Computed values

vdW-DF3-opt2 gives yttrium oxybromide (R$\bar{3}$m, rhombohedral) a total magnetic moment per atom of 0.00 μ_B/atom.
r²SCAN gives InZrH (P$\bar{6}$m2, hexagonal) a total magnetic moment per atom of 0.00 μ_B/atom.
r²SCAN predicts that La$_{3}$Sb$_{5}$O$_{12}$ (I$\bar{4}$3m, cubic) has a total magnetic moment per atom of 0.00 μ_B/atom.
r2SCAN+D4 predicts that HgAs$_{2}$Br$_{4}$ (P$\bar{1}$, triclinic) has a total magnetic moment per atom of 0.00 μ_B/atom.
r2SCAN+rVV10 predicts that rock-salt silver(I) chloride has a total magnetic moment per atom of 0.00 μ_B/atom.
r2SCAN+rVV10 predicts that KGe$_{3}$P$_{3}$ (Pmc2$_{1}$, orthorhombic) has a total magnetic moment per atom of 0.00 μ_B/atom.
r²SCAN gives ScTiN2 (R-3m) a total magnetic moment per atom of 0.00 μ_B/atom.
r2SCAN+U predicts that Mo$_{2}$CoMg$_{2}$O$_{5}$ (C2/m, monoclinic) has a total magnetic moment per atom of 0.03 μ_B/atom.
r²SCAN predicts that Zn$_{3}$LiBO$_{5}$ (P2$_{1}$, monoclinic) has a total magnetic moment per atom of 0.00 μ_B/atom.
r2SCAN+rVV10 gives Nb$_{2}$CI$_{2}$ (R$\bar{3}$m, rhombohedral) a total magnetic moment per atom of 0.00 μ_B/atom.
r2SCAN+rVV10 gives ReNbO$_{6}$ (P1, triclinic) a total magnetic moment per atom of 0.00 μ_B/atom.
r2SCAN+rVV10 gives PtPI (F$\bar{4}$3m, cubic) a total magnetic moment per atom of 0.00 μ_B/atom.
HSE predicts that Au$_{2}$CaSr$_{4}$O$_{8}$ (I4/mmm, tetragonal) has a total magnetic moment per atom of 0.00 μ_B/atom.
r2SCAN+rVV10 predicts that NaCs$_{2}$SbS$_{4}$ (C2, monoclinic) has a total magnetic moment per atom of 0.00 μ_B/atom.
r²SCAN gives Sr2TaSbO6 (C2/m) a total magnetic moment per atom of 0.00 μ_B/atom.
r2SCAN+rVV10 predicts that rutile CrO2 (P42/mnm) has a total magnetic moment per atom of 0.67 μ_B/atom. Experimentally, CrO2 (P42/mnm) has a saturation moment per atom of 0.69 μB (rutile).
r2SCAN+rVV10 gives ZnReTh (Imma, orthorhombic) a total magnetic moment per atom of 0.00 μ_B/atom.
r²SCAN gives Ti4MoB2 (P2/m) a total magnetic moment per atom of 0.00 μ_B/atom.
r²SCAN predicts that rhombohedral NbNaTe2 (R3m) has a total magnetic moment per atom of 0.00 μ_B/atom.
r²SCAN predicts that Bi$_{2}$PtZr$_{6}$ (P$\bar{6}$2m, hexagonal) has a total magnetic moment per atom of 0.00 μ_B/atom.
r2SCAN+rVV10 predicts that HgVO3 (P-1) has a total magnetic moment per atom of 0.00 μ_B/atom.
r²SCAN gives PbPdK (P2$_{1}$/m, monoclinic) a total magnetic moment per atom of 0.00 μ_B/atom.
r²SCAN predicts that Pt$_{2}$LaBa (P2$_{1}$/m, monoclinic) has a total magnetic moment per atom of 0.00 μ_B/atom.
GGA-PBEsol gives MgNa$_{2}$SiS$_{4}$ (Pmn2$_{1}$, orthorhombic) a total magnetic moment per atom of 0.00 μ_B/atom.
r²SCAN gives Na2TiBr6 (P-31m) a total magnetic moment per atom of 0.00 μ_B/atom.
r2SCAN+rVV10 predicts that ZnRb$_{2}$O$_{2}$ (Cmcm, orthorhombic) has a total magnetic moment per atom of 0.00 μ_B/atom.
r²SCAN predicts that Na2Al2SeS3 (Fmm2) has a total magnetic moment per atom of 0.00 μ_B/atom.
r2SCAN+D4 predicts that TiO2 (Pmmn) has a total magnetic moment per atom of 0.00 μ_B/atom.
r²SCAN gives Tc$_{2}$Sc (Fd$\bar{3}$m, cubic) a total magnetic moment per atom of 0.00 μ_B/atom.
r²SCAN predicts that RuLaH$_{5}$ (Immm, orthorhombic) has a total magnetic moment per atom of 0.00 μ_B/atom.
r2SCAN+rVV10 predicts that MgCa$_{2}$P$_{2}$ (Pnma, orthorhombic) has a total magnetic moment per atom of 0.00 μ_B/atom.
HSE predicts that TaLiCs$_{2}$S$_{4}$ (Fddd, orthorhombic) has a total magnetic moment per atom of 0.00 μ_B/atom.